Computed values

According to DFT (r2SCAN), triclinic BaMn2P2O8 in P1 has a magnetic moment per atom of 0.00 μ_B/atom.
According to DFT (r2SCAN), monoclinic EuAs2O4 in C2/m has a magnetic moment per atom of 0.00 μ_B/atom.